{"compound": "TaPt3", "space_group": "#225", "method": "HISS", "remark": "without LO-TO splitting", "highest Γ-point phonon frequency [cm-1]": 164}